Computed values

Calculations on substitutional arsenic on the oxygen site (As_O) in cubic In2O3 (charge +2, spin 1/2, about C1 symmetry, nucleus: In with 5 O at 2.09 to 2.24 Å and 1 As at 2.76 Å, 2.76 Å from the atom with the most spin) with PBEsol on HSE06 geometries (remark: this charge is never the stable one) yield a ¹¹⁵In nuclear quadrupole coupling constant of 213 MHz and a Voronoi atomic spin population ρ of 0.042 electrons. Calculations on a pair made of a vacancy on the oxygen sublattice and substitutional titanium on the magnesium site (V_O–Ti_Mg) in magnesium oxide MgO (Fm-3m) (charge -1, spin 3/2, about C4v symmetry, nucleus: O with 6 Mg at 2.09 to 2.13 Å, 4.5 Å from the atom with the most spin, mean of 4 alike) with HSE06 hybrid DFT yield an isotropic ¹⁷O hyperfine constant A_iso of 1.76 MHz, an anisotropic ¹⁷O hyperfine coupling constant b (A∥ = a + 2b) of 0.14 MHz, a CQ(¹⁷O) of 0.05 MHz, a Voronoi atomic spin population ρ of -0.003 electrons, a spin-up minus spin-down s occupation in the atom's PAW sphere of -0.001 electrons and an atomic p spin population ρp (PAW sphere) of -0.001 electrons. Calculations on Li on Zn's site next to N on O's site in InGaZnO4 (P2/m) (with its cations ordered, on the O site with 2 Ga + 2 Zn neighbours at a mean 2.03 Å, net spin 1 μB at charge -1 and 0 μB at charge -2) with HSE06 hybrid DFT (remark: the pair isn't bound at some charges; such energies were too low in their lab check) yield a vertical optical transition energy for electron ionization at q = -2 of 1.72 eV and a vertical transition energy for radiative hole capture, initial charge state -2 of 1.30 eV. With ωB97M-V/SMD//B3LYP-D4, we obtain for the solution-phase oxidation by HO2⁻ of the Ge–Sn linkage in GeF3–SnH3 (a cluster mimicking GeSn, with water as solvent) (multistep oxidation in 1 M etchant with 3 extra explicit solvent waters) (remark: this method missed its lab check; the change with temperature is unreliable; another path, with a much lower barrier, may be taken instead; a lower path may exist; probably too high, as this functional overestimates saddles with a long O-O bond) a Gibbs free energy barrier at 80 °C (largest rise from the reactants or any preceding minimum, including off-path minima) of 82.2 kJ/mol and a log10 of the pseudo-first-order Eyring rate constant per bond in s⁻¹ at 80 °C and 1 mol/L etchant of 0.7. With r²SCAN+rVV10, we obtain for the reaction 1/2 O2(g) → O(surface) on initially bare Ta(110), after adsorbing 1.1 O per nm² (0.92 nm² cell) (remark: this method missed its lab check) a cumulative average reaction energy up to this coverage, starting from zero of -5.35 eV. With DFT (PBEsol), we obtain for a solute P atom at the coincidence boundary between the (0001) faces of Ru and Ti (Γ = 1/1.01 atoms/nm², 16:13 interface supercell, twisted by 13.9°, Ti lattice strained 2.2% and 2.2%) (remark: not checked against measurements; an idealized interface, with no sites tried inside the Ti; a lower structure may exist) a solute segregation energy to the lowest-energy site from a substitutional site in bulk Ru (negative if bound) of -1.57 eV. With r²SCAN+rVV10, we obtain for ZnEt2 adsorbed on zinc-blende ZnS(110), with one H2S for each top Zn, a third of them split into SH and H (coverage 0.82 per nm², intact) a deformation energy of the substrate of 0.02 eV, an E(adsorbate in adsorbed geometry) − E(relaxed free adsorbate) of 0.05 eV, an interaction energy between the distorted adsorbate and distorted surface of -0.81 eV and a dispersion component of the adsorption energy from the nonlocal correlation functional of -0.37 eV. With HSE06-D3(BJ)//r²SCAN+rVV10, we obtain for the reaction Hf(HCOO)3* + F* → Hf vacancy + HfF(HCOO)3(g) at a top Hf atom (originally bonded to 6 F) on non-crystalline HfOF2 (periodic surface cell, 1.39 nm² in area) (remark: not checked against measurements; one site of one small amorphous model) an energy to desorb the etch product of 3.86 eV. With optB86b-vdW, we obtain for a non-inverted GaSe bilayer with AbbA AbbA stacking (sites lettered from the bottom, anions in capitals) (vertical pressure Pz = 2 GPa, site labels in bottom-up order, uppercase anions) (remark: not checked against measurements; sensitive to the choice of valence shells) an energy (enthalpy) relative to AbbA BccB stacking of 168.08 meV per unit cell and an interlayer distance between facing atomic planes of 3.547 angstrom. With dielectric-dependent r²SCAN hybrid on r²SCAN geometries, we obtain for Mn_Al at the Al core of the 30° Shockley partial dislocation in aluminum arsenide AlAs (F-43m) (Burgers vector 1/6⟨112⟩, line along ⟨110⟩, glide plane (111), core structure: glide set, with its core atoms paired along the line, one defect per 16.1 Å of line) (remark: the same calculation in r2SCAN missed its lab check in Si; includes the potential of a charged line, which depends on the cell) a defect–dislocation binding energy at midgap EF, q = +1 at the core and q = -1 in the bulk, positive for attraction of 0.58 eV. With harmonic transition-state theory on optB88-vdW//rev-vdW-DF2, we obtain for the reaction CH3CH2I* → CH2CH2I* + H* on Ru(0001) precovered with 1.3 cod per nm² (1.59 nm² cell, cod: 1,5-cyclooctadiene) (remark: the same calculation in rev-vdW-DF2 missed its lab check on clean surfaces' barriers; any barrier to entering the layer is left out; the saddle is mainly another motion than the bond's breaking; may be too fast, as any rise to the separated fragments isn't counted; a reactant or product has no intact minimum; further bonds break past the saddle) a base-10 logarithm of the reaction probability per incident gas molecule at 300 °C, if not blocked by the layer of 0.0. With r²SCAN ΔSCF on r²SCAN+rVV10 geometries, we obtain for a Cl atom (in Cl3Ti; bonded to Ti) of reacted TiCl4 (split into Cl3Ti (on Ge and Si) and Cl (on Si)) on uncovered (100) face of Si0.5Ge0.5, reconstructed into asymmetric dimers with primitive (2×2) periodicity (adsorbed at an areal density of 0.82/nm²) (remark: its lab check passed, but had no case like this; one random arrangement of the alloy; other products may be lower; less sure, as electrons probably drifted into a level that the hole pulls down) a binding energy Eb of the chlorine 2p3/2 level with respect to the vacuum level of the surface without adsorbates (calibrated to one measured line) of 203.52 eV. Calculations on argon interstitial migration in titanium silicide Ti5Si3 (P63/mcm) (highest-lying saddle-point configuration for argon migration in the [001] direction, 3-fold coordinated by titanium) with r2SCAN meta-GGA (remark: rough, from a coarse k-mesh) yield a V_rel of 21.2 Å³. With ωB97M-V//ωB97X-D3(BJ), we obtain for an intermediate in the gas-phase formation of VH(O)Cl2 and Al(CH3)2Cl from VOCl3 and AlH(CH3)2 via ligand exchange (on the singlet surface but off the reaction path, with the old bonds as well as the new) (remark: not checked against measurements) a H − H(separated reactants) at 298 K of -102.4 kJ/mol. With DD-PBE0 on HSE06 geometries, we obtain for a pair made of substitutional iron on the gallium site and substitutional arsenic on the nitrogen site (Fe_Ga–As_N) in alpha-GaN (charge 0, spin 5/2, about C3v symmetry, nucleus: Fe with 3 N at 1.95 Å and 1 As at 2.30 Å, part of the defect and with the most spin) (remark: transition-metal guests' couplings missed their lab check; the orbital term is left out, and may be large) a ⁵⁷Fe Fermi contact coupling of -12.1 MHz and an iron-57 axial hyperfine constant (A∥ − A_iso)/2 of -0.57 MHz. With harmonic transition-state theory on r²SCAN+rVV10//rev-vdW-DF2, we obtain for the splitting of surface-bound SiH4 into adsorbed SiH3 and one hydrogen adatom on the silicon-terminated (112) face of tetragonal MoSi2 precovered with 6.5 iodine atoms per square nanometer (slab area 1.24 × 10⁻¹⁴ cm² per cell) (remark: the same calculation in rev-vdW-DF2 missed its lab check on clean surfaces' barriers; the surface itself rearranges; the layer has a lower arrangement that the search missed) a log10 of the forward rate constant in s⁻¹ at 200 °C of -1.3, a log10 of the forward rate constant in s⁻¹ at 300 °C of 0.9 and a log10 of the forward rate constant in s⁻¹ at 400 °C of 2.4. Calculations on Ge(110), with one H on each top Ge atom, after replacing 4.4 H per nm² by Cl (1.36 nm² cell) with r²SCAN+rVV10 (remark: from a provisional projection) yield an ICOHP(Cl-Ge), mean for added Cl bonded to 1 Ge of -6.00 eV and an ICOBI_avg (Cl–Ge) for added Cl with 1 Cl–Ge bonds of 0.85. With BEEF-vdW on rev-vdW-DF2 geometries, we obtain for an ordered monolayer of the phosphonic acid C6H7O3P (R-PO(OH)2 → RPO3* + H2, R = phenyl) on clean Ir(111) (remark: not checked against measurements; a thicker slab probably binds a little more strongly; a small difference, which magnifies errors) a reaction energy ΔEr per molecule inserted into the monolayer (from 3.93 to 4.49 molecules/nm², negative if downhill) of 0.0 eV and a reaction energy ΔEr per molecule inserted into the monolayer (from 4.49 to 5.24 molecules/nm², negative if downhill) of 0.2 eV. With r²SCAN+rVV10, we obtain for cation-deficient wurtzite ZnO with 2.08% of cation sites vacant to compensate Al on 4.17% of cation sites (σ = 0, Zn45Al2O48 SQS (one configuration), lowest path found for P reversal of 48 f.u., no constraint on the path) (remark: not checked against measurements) a ferroelectric switching energy barrier of 52.6 meV per formula unit. With rev-vdW-DF2//r²SCAN+rVV10, we obtain for the reaction N-H* + SiH2(NEt2)2 → N-SiH2(NEt2)* + HNEt2 (first ligand exchange) on (101) surface of α-cristobalite SiO2 at a coverage of 4.9 NH2 nm⁻² (simulation box cross-sectional area: 1.63 nm2) (remark: r2SCAN+rVV10 missed its lab check on barriers; the surface is metastable, as it has a lower form) a transition-state energy above the adsorbed reactants of 1.35 eV, a relative energy of the TS (separated reactants = 0) of 0.51 eV, a reverse barrier from an intermediate of 1.36 eV and an effective activation barrier E_eff (maximum height of any state above any preceding state, desorption included) of 1.35 eV. Calculations on the reaction Hf(NH2)Cp2Cl* → HfCp2Cl* + NH2* on Hf/N-terminated HfN(100) with RPBE//rev-vdW-DF2 (remark: this method puts whole depositions too far uphill) yield a ΔE of reaction with adsorbates at infinite separation of 0.45 eV. Calculations on Si2Cl6 adsorbed on Si-terminated NiSi2(111) precovered with 15.6 Si per nm² (1.15 nm² cell) with optB88-vdW//rev-vdW-DF2 (remark: the same calculation in rev-vdW-DF2 missed its lab check on clean surfaces) yield an energy of adsorption (negative = exothermic) of -0.60 eV and a weakening of adsorption relative to the clean surface (positive if weaker) of 0.05 eV. With RPBE//rev-vdW-DF2, we obtain for the reaction Ti(CH3)2Cp2* → Ti(CH3)2(Cp)* + (Cp)* on Si-terminated C54-TiSi2(111) precovered with 13.2 H per nm² (1.82 nm² cell) (remark: the surface itself rearranges; the layer rearranges into a lower form than its reference; the layer has a lower arrangement that the search missed; counts from the reactant's rearranged layer; the top may be too high, as its layer is in a higher form than the reactant's; the search may have missed a lower arrangement of the layer; may include a further rebuilding of the surface; a lower path may have been missed; the reactant is unbound in this method, so this means little) an energy barrier for the surface reaction from the adsorbed initial state of 2.22 eV. Calculations on an additional sodium atom in the amorphous Ru80P20 matrix (geometry-optimized from the largest cavities, site average) with r2SCAN meta-GGA (remark: this method missed its lab check; a learned potential made the glass; other atoms move most in some hops; single hops understate the barrier to diffusion) yield a smallest single-jump activation barrier of 2.01 eV. With HSE06-D3(BJ)//r²SCAN+rVV10, we obtain for the ligand transfer F* + BBr3 → Br* + BFBr2, which hands Br to a top Zr atom (originally bonded to 5 F and 3 O) on fluorinated monoclinic ZrO2(-111) surface at a F coverage of 18.0 nm⁻² (periodic surface cell, 1.33 nm² in area) (remark: r2SCAN+rVV10 missed its lab check on barriers; a higher saddle may lie on the way; includes a rearrangement after desorption; the starting site has a lower form; the surface is metastable, as it has a lower form) a max_(i<j) (Ej − Ei) along the reaction path, including desorption of 0.48 eV. Calculations on Se on O's site in β-Ga2O3 (C2/m) (threefold (two octahedral Ga neighbors) O site, charge +2, Se relaxed off the site, no free-carrier scattering, 1e20 defects/cm³) with r²SCAN + T-matrix and Boltzmann transport (remark: this method missed its lab check on dopants that give free carriers; the defect's scattering is probably a little low; the longest shear waves are probably too slow) yield a mean phonon scattering rate at 1 THz due solely to defect-induced IFC changes of 1.7 ns⁻¹. With r2SCAN meta-GGA, we obtain for Na on Cd's site at the Te core of the Frank partial of interstitial type in cadmium telluride CdTe (F-43m) ((111) stacking fault bounded by a 1/3⟨111⟩ partial running along ⟨110⟩, minimum-energy core found, linear defect density 1 per 18.5 Å) a nearest-neighbor distance of Na at the dislocation core, charge state -1 of 3.06 angstrom, a q_Löwdin(Na) at the dislocation core, defect charge q = -1 of 0.62 e, a core-centre distance of the minimum-energy site, charge -1 of 4.3 angstrom and an excess Voronoi cell volume in the defect-free core at its preferred segregation site (charge state -1) of 8.6 %. With HSE06 on r²SCAN geometries, we obtain for an O atom (bonded to 2 Ga and 1 Zn at 1.83 to 2.18 Å) in amorphous GaZnO_x (Ga/Zn = 1/1) (pristine structure from quench run 4) (remark: such values missed their lab check; a learned potential made the glass) a nuclear quadrupole coupling constant C_Q of ¹⁷O of -6.01 MHz. With DD-PBE0 on HSE06 geometries, we obtain for Co on Ti's site in tetragonal SrTiO3 (I4/mcm) (charge +1, spin 1, about C1 symmetry, nucleus: Ti with 6 O at 1.84 to 2.11 Å, 3.96 Å from the atom with the most spin) (remark: not checked against measurements; a lower, rearranged state exists; some of the distortion may be the host's own) a ⁴⁷Ti quadrupolar coupling constant of 15.4 MHz. Calculations on phosphorus-substituted Al0.67Sc0.33N in the wurtzite structure at an anion-site concentration of 2.08% (σ = 0, Al32Sc16PN47 SQS (one configuration), lowest path found for P reversal of 48 f.u., no constraint on the path) with DFT (PBEsol) (remark: not checked against measurements) yield a ferroelectric switching energy barrier of 55.2 meV per formula unit. Calculations on cation-deficient wurtzite ZnO with 4.17% of cation sites vacant to compensate Sc on 8.33% of cation sites (fully relaxed, single Zn42Sc4O48 SQS) with DFT (PBEsol) (remark: not checked against measurements) yield a piezoelectrically stiffened longitudinal sound velocity along the c axis of 5.78 km s⁻¹. Calculations on an In atom (bonded to 5 O at 2.08 to 2.37 Å) in amorphous In-Ga-Zn oxide (In:Ga:Zn = 4:1:1) (defect-free, quenched sample 6) with r2SCAN meta-GGA (remark: such values missed their lab check, which had only other elements; a learned potential made the glass) yield a ¹¹⁵In quadrupole coupling C_Q (eQV_zz/h) of -276 MHz and a η (EFG) of 0.48.